Calculated properties

formula  symmetry  case  functional  remark  A_iso(⁵¹V) [MHz]  vanadium-51 axial hyperfine parameter b (with A∥ = a + 2b) [MHz]
4H-SiC  P63mc  beryllium atom occupying a silicon lattice site next to a vanadium atom occupying a silicon lattice site, 4H polytype, charge 0, spin 1/2, on the hexagonal site of Si and the quasi-cubic site of Si, about C1 symmetry, nucleus: V with 4 C at 1.85 to 1.97 Å, part of the defect, 4.45 Å from the atom with the most spin  PBEsol on HSE06 geometries  transition-metal guests' couplings missed their lab check  -0.13  1.86
sinoite (Si2N2O)  -  vanadium atom occupying a silicon lattice site, charge -1, spin 1, about C1 symmetry, nucleus: V with 1 O at 1.81 Å and 3 N at 1.92 to 1.95 Å, part of the defect and with the most spin  HSE  transition-metal guests' couplings missed their lab check; the orbital term is left out, and may be large  -98.3  -28.5
rutile (TiO2)  -  vanadium atom occupying a titanium lattice site, charge 0, spin 1/2, about C2v symmetry, nucleus: V with 6 O at 1.73 to 2.16 Å, part of the defect and with the most spin  PBEsol on HSE06 geometries  transition-metal guests' couplings missed their lab check; its structure isn't quite that of the measured centre; the orbital term is left out, and may be large  -75.4  -87.1